DFT results

GaAl6As6Sb [Cm], neutral Al on the As site (site 2 of 6), relative to the pure elements, supercell of 42 atoms; r2SCAN+D3(BJ) (remark: doubtful: it includes the strain energy of another functional's geometry); E_form 4.1 eV